We ran PBE0-D3(BJ)//ωB97X-D3(BJ) on the reactant complex for gas-phase oxidative addition of H2O to IrCl3 to give IrH(OH)Cl3 (triplet) (remark: not checked against measurements; strong spin-orbit coupling is left out) and found that its relative enthalpy at 298 K (vs. separated reactants) is -102.4 kJ/mol. We ran PW6B95-D3(BJ)//ωB97X-D3(BJ) on the pre-reaction complex of the gas-phase ligand exchange AlH(CH3)2 + TiCl4 → AlH(CH3)Cl + Ti(CH3)Cl3 (singlet) (remark: not checked against measurements) and found that its relative enthalpy at 298 K (vs. separated reactants) is -87.1 kJ/mol.